Calculated properties

r2SCAN meta-GGA gives GaAgZn$_{2}$Sr (space group I4mm, No. 107) an enthalpy of formation of -0.3 eV atom⁻¹.